Calculations on Fe2TeO6 (iron(III) tellurate) in P4_2/mnm, tetragonal with Meep, on r²SCAN with the gap of HSE06 yield a wire-grid polarization extinction ratio (PER) at 248 nm of 29.1 dB and an optical transmittance of the wire grid at a wavelength of 248 nm of 45 %.
Calculations on Sr8Bi4H2O in I4/mmm, tetragonal (gap: G0W0, wavelength: 248, period: 100, width: 30, height: 150) with Meep, on r²SCAN with the gap of G0W0@r²SCAN yield a wire-grid polarization extinction ratio (PER) at 248 nm of 28.6 dB and an optical transmittance of the wire grid at a wavelength of 248 nm of 45 %.